Computed values

bare W(110), reaction HfCp(NMe2)3 → C11H22HfN3* + H* (by C-H scission; HfCp(NMe2)3 = (cyclopentadienyl)tris(dimethylamido)hafnium) at a full inhibitor layer of 1-hexyne (bound by BuCCH → C6H9* + ½ H2; 5.4 per nm²), less one molecule per cell,, 1.48 nm² cell, gas at 10 Pa by transition-state theory on rev-vdW-DF2//r²SCAN+rVV10 (remark: not checked against measurements; a product has no bond to the surface, and might desorb; an unconfirmed saddle; with estimated vibrations) → log10 of the back-reaction rate constant in s⁻¹ at 250 °C -4.2
bare TiN(100) slab, reaction Ru(tmm)(CO)3 → Ru(tmm)(CO)2* + CO* (Ru(tmm)(CO)3 = tricarbonyl(trimethylenemethane)ruthenium) at a full inhibitor layer of N,N-dimethylaniline (bound by PhNMe2 → C8H10N* + ½ H2; 2.2 per nm²), surface cell area 1.78 nm², p = 10 Pa by transition-state theory on rev-vdW-DF2//r²SCAN+rVV10 (remark: not checked against measurements; with estimated vibrations) → log10 of the back-reaction rate constant in s⁻¹ at 250 °C 3.1
amorphous Si3N4 with 4.3 NH2 and 4.3 NH per nm², reaction [C4H10N]H* + RuO4 → [C4H10N]ORuO2(OH)* at a full inhibitor layer of butylamine (bound by BuNH2 → C4H11N*; 1.7 per nm²), 1.16 nm² cell, gas at 10 Pa by transition-state theory on r²SCAN+rVV10 (remark: not checked against measurements; its edge-sharing tetrahedra may be unusually reactive; one patch of a glass that a learned potential made; the slab has a lower form; with estimated vibrations) → log10 of the back-reaction rate constant in s⁻¹ at 250 °C -6.4, log10 of the probability of reaction per gas-surface collision at 250 °C -1.0
bare (111) face of copper, reaction C3H7Cl2Si* + H2O → C3H8Cl2Si + OH* at a full inhibitor layer of trichloro(propyl)silane (bound by Si(nPr)Cl3 → SiC3H7Cl2* + Cl*; 2.0 per nm²), surface cell area 1.48 nm², p = 10 Pa by transition-state theory on optB88-vdW//r²SCAN+rVV10 (remark: r2SCAN+rVV10 missed its lab check on layers' densities and losses) → log10 of the back-reaction rate constant in s⁻¹ at 250 °C 4.7, Arrhenius desorption energy E_des of the gaseous product, T = 250 °C 0.81 eV, 250 °C desorption rate constant of the gaseous product, as log10(k/s⁻¹) 9.1, log10 of the probability of reaction per gas-surface collision at 250 °C -11.3
bare (0001) face of ruthenium, reaction Ru(dmbd)(CO)3 → C9H9O3Ru* + H* (by C-H scission; Ru(dmbd)(CO)3 = tricarbonyl(2,3-dimethylbutadiene)ruthenium) at a full inhibitor layer of acetylacetone (enol) (bound by Hacac → C5H7O2* + ½ H2; 2.5 per nm²), surface cell area 1.57 nm², p = 10 Pa by transition-state theory on rev-vdW-DF2//r²SCAN+rVV10 (remark: not checked against measurements; a product has no bond to the surface, and might desorb; an unconfirmed saddle; its electronic state is in doubt; with estimated vibrations) → log10 of the back-reaction rate constant in s⁻¹ at 250 °C 6.9
amorphous HfO2 with 6.7 OH per nm², reaction Hf(NEtMe)4 → HfC12H32N4(H)* (in which the surface's O-H bond parts, with what it took from the surface in brackets; Hf(NEtMe)4 = tetrakis(ethylmethylamido)hafnium) at a full inhibitor layer of trimethoxy(propyl)silane (bound by Si(nPr)(OMe)3 + H* → SiC5H13O2* + CH4O; 2.5 per nm²), 1.19 nm² cell, gas at 10 Pa by transition-state theory on ωB97M-V//r²SCAN+rVV10 (remark: not checked against measurements; an unconfirmed saddle; one patch of a glass that a learned potential made; other bonds change too; with estimated vibrations) → log10 of the back-reaction rate constant in s⁻¹ at 250 °C 2.4